DFT results

Crystal; Symmetry; System; Method; Volume change [%]
La2AlGaO6; R-3; at 5 GPa; PBE; -2.725
InGa3Se2S2; P3m1; 3 GPa; PBE+D3(BJ); -7.164
Mn2AsBr; P3m1; 2 GPa; rVV10; -7.492
B2NP; P3m1; 2 GPa; PBE+D3(BJ); -3.553
Ba2TiPbO6; P4/mmm; 15 GPa; PBE; -9.025
ZrTiSe4; P-4m2; 2 GPa; PBEsol; -2.197
hexagonal rhenium diboride; -; 1.5 GPa; r2SCAN; -0.422
HfZr3N4; P-3m1; at 4 GPa; PBEsol; -1.431
CaGa2P2; P63/mmc; 1 GPa; PBE; -1.518
yttrium tantalate; P-4m2; 6 GPa; PBE; -3.323
211 MAX phase Nb2AlC; -; 6 GPa; PBE; -3.152
scandium niobate; P-4m2; 4 GPa; PBE; -2.341